r²SCAN+rVV10 predicts that H2S on Si(100)-(2×1) with each dimer atom capped by a single Br (coverage 0.85 per nm², intact) has a deformation energy of the surface of 0.00 eV, an adsorbate strain energy (distortion/interaction analysis) of 0.00 eV, an adsorbate-surface interaction energy E_int at the adsorbed geometry of -0.20 eV, a nonlocal dispersion contribution to the adsorption energy of -0.10 eV, a zero-point vibrational energy difference upon adsorption of 0.03 eV and a maximum adsorbate vibrational wavenumber (harmonic approximation) of 2703 cm-1.

r²SCAN+rVV10 gives AlMe3 adsorbed on α-cristobalite SiO2(101) with 4.9 OCH3 per nm² (coverage 0.61 per nm², intact) (remark: at best metastable, as a reacted form is lower in r2SCAN+rVV10) a deformation energy of the surface of 0.29 eV, an adsorbate strain energy (distortion/interaction analysis) of 0.26 eV, an adsorbate-surface interaction energy E_int at the adsorbed geometry of -1.61 eV and a nonlocal dispersion contribution to the adsorption energy of -0.40 eV.